First-principles data

| Formula | Space group | System | Theory | Remark | Result |
|---|---|---|---|---|---|
| α-titanium(III) oxide | - | Si substituting for O, 1 in 24 | DFT (PBEsol) | doubtful: the average over energy may be far from the value at the Fermi level itself, and can even change the other way | density of states within about 0.4 eV of the Fermi level 0.525 states/eV per atom |
| N<sub>8</sub>NbTi<sub>7</sub> | R-3m | - | rev-vdW-DF2 | - | density of states within about 0.4 eV of the Fermi level 0.433 states/eV per atom |
| AgIn<sub>5</sub>Y | P4/mmm | Cu substituting for Ag, 1 in 4 | r2SCAN meta-GGA | - | density of states within about 0.4 eV of the Fermi level 0.392 states/eV per atom |
| Fe<sub>8</sub>Mn<sub>3</sub>Si<sub>5</sub> | Pm-3m | - | r2SCAN meta-GGA | - | density of states within about 0.4 eV of the Fermi level 0.531 states/eV per atom; spin polarisation near the Fermi level 90.93 %; largest spin moment on one atom 2.953 μB |
| Cu<sub>3</sub>O<sub>6</sub>Sn<sub>2</sub>Zn | P4mm | - | vdW-DF2 | - | density of states within about 0.4 eV of the Fermi level 0.428 states/eV per atom |
| Co<sub>2</sub>MnSi | P4/mmm | Al substituting for Si, 1 in 8 | DFT (PBEsol) | - | density of states within about 0.4 eV of the Fermi level 0.421 states/eV per atom; spin polarisation near the Fermi level 60.80 %; net spin moment of the cell 39.01 μB; largest spin moment on one atom 2.905 μB |
| RhSnZr<sub>6</sub> | Pm-3 | Cu substituting for Rh, 1 in 4 | AM05 | - | density of states within about 0.4 eV of the Fermi level 1.088 states/eV per atom |
| Sc6Si2Te3Se | P-1 | neutral Te vacancy (site 2 of 2), 36-atom cell | r2SCAN meta-GGA | - | density of states within about 0.4 eV of the Fermi level 0.428 states/eV per atom |
| Al<sub>5</sub>HfIr | P4/mmm | Nb substituting for Hf, 1 in 4 | r2SCAN+SOC | - | density of states within about 0.4 eV of the Fermi level 0.343 states/eV per atom |
| C<sub>5</sub>Ta<sub>3</sub>Zr<sub>2</sub> | I4/mmm | neutral C vacancy (next to 6 Ta), 50-atom cell | DFT (PBEsol) | - | density of states within about 0.4 eV of the Fermi level 0.282 states/eV per atom |
| PdPtTi<sub>2</sub> | Cmmm | Cd substituting for Pd, 1 in 8 | DFT (PBEsol) | - | density of states within about 0.4 eV of the Fermi level 1.061 states/eV per atom |
| BiP<sub>2</sub>Sc<sub>3</sub> | P6<sub>3</sub>/mmc | - | OFR2 | - | density of states within about 0.4 eV of the Fermi level 0.377 states/eV per atom |
| Co<sub>4</sub>FeZr | F-43m | neutral Fe-on-Co antisite defect, 24-atom cell | HSE12s | - | density of states within about 0.4 eV of the Fermi level 0.300 states/eV per atom; spin polarisation near the Fermi level -0.10 %; net spin moment of the cell 41.61 μB; largest spin moment on one atom 3.426 μB |
| CHf<sub>4</sub>N<sub>7</sub>Zr<sub>4</sub> | Cm | neutral Zr vacancy (site 2 of 4), 48-atom cell | r2SCAN meta-GGA | - | density of states within about 0.4 eV of the Fermi level 0.250 states/eV per atom |
| CaPd4Sn2 | I4/mcm | - | r2SCAN meta-GGA | - | density of states within about 0.4 eV of the Fermi level 0.372 states/eV per atom |
| InSbSn | R3m | - | r2SCAN+SOC | - | density of states within about 0.4 eV of the Fermi level 0.396 states/eV per atom |
| C15 TaV<sub>2</sub> | Fd-3m | Ca substituting for Ta, 1 in 8 | DFT (PBEsol) | - | density of states within about 0.4 eV of the Fermi level 1.358 states/eV per atom |
| AlNNbTi | P-6m2 | neutral Ti self-interstitial, 32-atom cell | HSE03 | - | density of states within about 0.4 eV of the Fermi level 0.417 states/eV per atom |
| Ba<sub>3</sub>Bi<sub>4</sub>Li<sub>4</sub> | C2/m | neutral Ba self-interstitial, 33-atom cell | HSE06 hybrid DFT | - | density of states within about 0.4 eV of the Fermi level 0.075 states/eV per atom |
| Al<sub>5</sub>CuNi<sub>6</sub> | C2/m | Ga substituting for Ni (next to 7 Al, 1 Cu and 6 Ni), 1 in 12 | r2SCAN meta-GGA | - | density of states within about 0.4 eV of the Fermi level 0.413 states/eV per atom |
| TiAl3 | I4/mmm | Bi substituting for Ti (site 2 of 2), 25% Bi | r2SCAN meta-GGA | - | density of states within about 0.4 eV of the Fermi level 0.343 states/eV per atom |
| Fe<sub>5</sub>MnNi<sub>6</sub> | Cm | - | HSEsol | - | density of states within about 0.4 eV of the Fermi level 0.338 states/eV per atom; spin polarisation near the Fermi level -32.60 %; largest spin moment on one atom 3.745 μB |
| Al<sub>8</sub>IrRh<sub>2</sub> | P1 | - | DFT (PBEsol) | - | density of states within about 0.4 eV of the Fermi level 0.337 states/eV per atom |
| Al<sub>2</sub>C<sub>2</sub>Hf<sub>3</sub>Nb | P3m1 | Zn substituting for Al (next to 6 Al, 3 Hf and 3 Nb), 1 in 8 | r2SCAN+SOC | - | density of states within about 0.4 eV of the Fermi level 0.346 states/eV per atom |